DFT results

Q: What does DFT-PBEsol give for a neutral Te vacancy (next to 3 La, 2 Sc and 1 Y) in La3Y2ScTe6 [C2/m] (36-atom cell)?
A: The near-Fermi-level density of states (DOS, window half-width ≈ 0.4 eV) is 0.689 states/eV per atom.

Q: What does BEEF-vdW give for substitutional tungsten on the zirconium site (site 1 of 3) in ordered Zr₀.₆₂₅Ti₀.₃₇₅N [No. 123] (20% W-doped)?
A: The near-Fermi-level density of states (DOS, window half-width ≈ 0.4 eV) is 0.428 states/eV per atom.

Task: estimate the DFT-PBEsol result for a neutral arsenic antisite on the aluminum site (next to 6 As) in ordered AlP₀.₅As₀.₅ [No. 166] (periodic cell with 32 atoms).
Answer: near-Fermi-level density of states (DOS, window half-width ≈ 0.4 eV) 0.311 states/eV per atom

Task: estimate the BLYP result for Rb substituting for Ba in BaCa2Au2 [Cmc21] (1 in 6).
Answer: near-Fermi-level density of states (DOS, window half-width ≈ 0.4 eV) 0.657 states/eV per atom

Task: estimate the r2SCAN+SOC result for substitutional scandium on the hafnium site in Cu₄IrHf [No. 216] (1/4 substitution).
Answer: near-Fermi-level density of states (DOS, window half-width ≈ 0.4 eV) 0.622 states/eV per atom

Task: estimate the MS1 result for Rh₇Lu₄Ge₆ [No. 229].
Answer: near-Fermi-level density of states (DOS, window half-width ≈ 0.4 eV) 0.392 states/eV per atom

Task: estimate the DFT-r2SCAN result for a neutral magnesium vacancy defect in Ni₄ScMg [No. 216] (periodic cell with 24 atoms).
Answer: near-Fermi-level density of states (DOS, window half-width ≈ 0.4 eV) 0.820 states/eV per atom

Q: What does DFT-r2SCAN give for substitutional phosphorus on the oxygen site (site 4 of 8) in TiTa₂HfO₈ [No. 8] (1/24 substitution)?
A: The near-Fermi-level density of states (DOS, window half-width ≈ 0.4 eV) is 0.232 states/eV per atom.

Task: estimate the r2SCAN+rVV10 result for a neutral cobalt antisite on the scandium site in Co₆Sc₂B [No. 225] (periodic cell with 36 atoms).
Answer: near-Fermi-level density of states (DOS, window half-width ≈ 0.4 eV) 0.722 states/eV per atom, spin polarization near the Fermi level -74.22 %, net spin magnetisation per cell 22.95 μB and maximum site-projected spin moment 2.102 μB

Task: estimate the DFT-HSE06 result for substitutional zinc on the cobalt site (site 2 of 2) in Co₃Ir₃WNb [No. 38] (1/12 substitution).
Answer: near-Fermi-level density of states (DOS, window half-width ≈ 0.4 eV) 0.351 states/eV per atom, spin polarization near the Fermi level 14.84 %, net spin magnetisation per cell 15.48 μB and maximum site-projected spin moment 1.994 μB

Task: estimate the optB88-vdW result for Bi substituting for Sb in HgSb2 [P-3m1] (5.56% Bi).
Answer: near-Fermi-level density of states (DOS, window half-width ≈ 0.4 eV) 0.332 states/eV per atom

Q: What does HISS give for a neutral palladium vacancy defect in Pd₂IrTe₆ [No. 162] (periodic cell with 27 atoms)?
A: The near-Fermi-level density of states (DOS, window half-width ≈ 0.4 eV) is 0.246 states/eV per atom.

Q: What does r2SCAN+rVV10 give for substitutional iron on the aluminum site in α-AlTi₃C₂ (1/8 substitution)?
A: The near-Fermi-level density of states (DOS, window half-width ≈ 0.4 eV) is 0.347 states/eV per atom, the spin polarization near the Fermi level is 1.30 %, the net spin magnetisation per cell is 1.577 μB and the maximum site-projected spin moment is 2.942 μB.

Q: What does DFT-r2SCAN give for substitutional lead on the silicon site in A15 Mo₃Si [No. 223] (1/8 substitution)?
A: The near-Fermi-level density of states (DOS, window half-width ≈ 0.4 eV) is 0.478 states/eV per atom.

Task: estimate the r2SCAN+D3(BJ) result for a neutral Zn vacancy (site 1 of 2) in PdZn3 [I4/mmm] (36-atom cell).
Answer: near-Fermi-level density of states (DOS, window half-width ≈ 0.4 eV) 0.251 states/eV per atom

Q: What does SOGGA give for Ag substituting for Pd in Mg5PdZn2 [Fmmm] (1 in 4) (remark: doubtful)?
A: The near-Fermi-level density of states (DOS, window half-width ≈ 0.4 eV) is 0.309 states/eV per atom.

Task: estimate the HISS result for Pd₅Fe₄ [No. 139] (remark: doubtful: the cells may be in different spin or electronic states, so their differences needn't come from the stated change).
Answer: near-Fermi-level density of states (DOS, window half-width ≈ 0.4 eV) 0.360 states/eV per atom, spin polarization near the Fermi level -42.91 % and maximum site-projected spin moment 3.449 μB

Q: What does HISS give for substitutional zinc on the gold site (11-fold site) in SnCuAu₂ [No. 160] (12.5% Zn-doped)?
A: The near-Fermi-level density of states (DOS, window half-width ≈ 0.4 eV) is 0.264 states/eV per atom.

Q: What does vdW-DF-C09 give for Ti substituting for Ca in Ca2IrPt3Si4 [C222] (1 in 6)?
A: The near-Fermi-level density of states (DOS, window half-width ≈ 0.4 eV) is 0.412 states/eV per atom.

Q: What does r2SCAN+SOC give for substitutional scandium on the barium site in cubic MoBaO₃ (25% Sc-doped) (remark: doubtful: the cell's symmetry or starting geometry may have kept it from a lower structure)?
A: The near-Fermi-level density of states (DOS, window half-width ≈ 0.4 eV) is 0.588 states/eV per atom.

Task: estimate the SCAN result for a neutral bismuth vacancy defect in BiSc₂Te [No. 166] (periodic cell with 28 atoms).
Answer: near-Fermi-level density of states (DOS, window half-width ≈ 0.4 eV) 0.626 states/eV per atom

Q: What does HISS give for substitutional arsenic on the tin site in Sn₃Zr₅Si [No. 193] (1/12 substitution)?
A: The near-Fermi-level density of states (DOS, window half-width ≈ 0.4 eV) is 0.409 states/eV per atom.

Task: estimate the DFT-PBEsol result for a neutral bismuth antisite on the barium site in BiSn₃Mg₄Ba₂ [No. 115] (periodic cell with 30 atoms) (remark: doubtful).
Answer: near-Fermi-level density of states (DOS, window half-width ≈ 0.4 eV) 0.264 states/eV per atom

Q: What does DFT-r2SCAN give for a neutral copper vacancy defect in CuAg₈ [No. 164] (periodic cell with 36 atoms)?
A: The near-Fermi-level density of states (DOS, window half-width ≈ 0.4 eV) is 0.263 states/eV per atom.

Task: estimate the HSEsol result for substitutional indium on the tin site in Bi₂SnZn [No. 122] (1/8 substitution).
Answer: near-Fermi-level density of states (DOS, window half-width ≈ 0.4 eV) 0.148 states/eV per atom

Task: estimate the DFT-r2SCAN result for Bi₂S₂Te [No. 69].
Answer: near-Fermi-level density of states (DOS, window half-width ≈ 0.4 eV) 0.461 states/eV per atom

Q: What does HSE12s give for a neutral phosphorus vacancy defect (site 2 of 2) in Y₈P₃S₄ [No. 12] (periodic cell with 30 atoms)?
A: The near-Fermi-level density of states (DOS, window half-width ≈ 0.4 eV) is 0.364 states/eV per atom.

Q: What does vdW-DF2 give for a neutral niobium vacancy defect (site 7 of 7) in W₃Nb₁₃ [No. 38] (periodic cell with 32 atoms)?
A: The near-Fermi-level density of states (DOS, window half-width ≈ 0.4 eV) is 1.138 states/eV per atom.

Q: What does DFT-PBEsol give for Ni₃Pt₃Ge₂Si₄ [No. 25]?
A: The near-Fermi-level density of states (DOS, window half-width ≈ 0.4 eV) is 0.298 states/eV per atom.

Q: What does DFT-HSE06 give for substitutional lanthanum on the strontium site in SrBa₂Ge₆ [No. 71] (1/4 substitution)?
A: The near-Fermi-level density of states (DOS, window half-width ≈ 0.4 eV) is 0.218 states/eV per atom.

Task: estimate the v2-sregTM result for substitutional silver on the copper site in CuPd₆Pt [No. 123] (1/4 substitution).
Answer: near-Fermi-level density of states (DOS, window half-width ≈ 0.4 eV) 1.466 states/eV per atom

Q: What does DFT-PBEsol give for Pd₂Y₃Si₃ [No. 11]?
A: The near-Fermi-level density of states (DOS, window half-width ≈ 0.4 eV) is 0.498 states/eV per atom.